Formula  Space group  System  Method  Result
YSc₂N₃  P4/mmm, #123  +1.5% (100) biaxial strain, out-of-plane dimension fixed  HSE06  calculated direct gap Eg,dir 0.910 eV
Co₆PtNi  P-6m2, #187  uniaxial strain ∥ [0001]: +1.6%  PBEsol  average lateral strain -0.362 %